hexagonal TaWTe<sub>4</sub> (P-6m2, No. 187) by rVV10 (remark: without LO-TO splitting) → highest Γ-point phonon frequency 221 cm⁻¹
cubic OsGe (P2<sub>1</sub>3, No. 198), constrained to the OsSi lattice by PET-MAD-S 1.6 (machine-learned potential) (remark: without LO-TO splitting) → highest Γ-point phonon frequency 334 cm⁻¹
hexagonal Ti<sub>4</sub>ZnSiC<sub>2</sub> (P-6m2, No. 187) by PET-OMat-S (machine-learned potential) (remark: without LO-TO splitting) → highest Γ-point phonon frequency 633 cm⁻¹
MgCu2-type ScAl<sub>2</sub>, under biaxial strain of +4.5% in the (001) plane, other dimensions fixed by PET-OMat-S (machine-learned potential) (remark: without LO-TO splitting) → highest Γ-point phonon frequency 400 cm⁻¹